First-principles data

## La2Rh2Au (space group P4/mbm, no. 127)
PBEsol results
V/N: 21 Å³/atom

## MnHfAs2O8 (space group I-4m2), neutral As vacancy (site 2 of 2), 36-atom cell, from the pure elements
HSE06 results
remark: not the ground state; doubtful: it includes the strain energy of another functional's geometry
E_f: 10.0 eV

## Ru3PtAl4 (space group R-3m, no. 166)
PBEsol results
enthalpy of formation: -0.8 eV per atom

## LiCaUF8 (space group I-4)
HSE06 results
calculated energy gap between occupied and unoccupied states: 3.480 eV
largest on-site spin moment: 0.865 μB

## Ce2Si7 (space group Cmmm), Sn substituting for Si (4-fold site), 1 in 28
SCAN results
remark: doubtful: it includes the strain energy of another functional's geometry
energy of substitution: 0.8 eV

## Ca2Mg3Au2Ga (space group Cm, no. 8), neutral vacancy on the Au sublattice (V_{Au}) (next to 3 Ca, 1 Ga and 5 Mg), 48-atom supercell
r²SCAN results
near-Fermi-level density of states (DOS, window half-width ≈ 0.4 eV): 0.464 states/eV per atom

## In7GaSe8 (space group R3m, no. 160), 2D slab, 1-layer slab
HISS results
remark: doubtful
ionization potential (IP): 6.7 eV

## HPbOI, 2D slab
HSEsol results
calculated largest spacing between adjacent energy levels near the Fermi level: 3.330 eV
calculated energy gap between occupied and unoccupied states: 3.330 eV

## SrIr2In2 (space group P4/nmm, no. 129), (100) surface plane, 6.7 Å thick film
HSEsol results
electron work function: 3.7 eV

## K2AgVSe4 (space group Fddd, no. 70), Se-site As (As_{Se}), 1-in-16 replacement
r²SCAN results
net spin magnetization integrated over the cell: 1 μB
largest on-site spin moment: 0.314 μB

## Au7Ag2In2 (space group C2/m), neutral Ag-on-Au antisite (10-fold site), 33-atom cell, from the pure elements
LDA results
remark: doubtful: it includes the strain energy of another functional's geometry
E_f: 0.2 eV

## Ti2GaN (space group P63/mmc, no. 194), Ga-site Al (Al_{Ga}), 1-in-8 replacement
PBEsol results
near-Fermi-level density of states (DOS, window half-width ≈ 0.4 eV): 0.427 states/eV per atom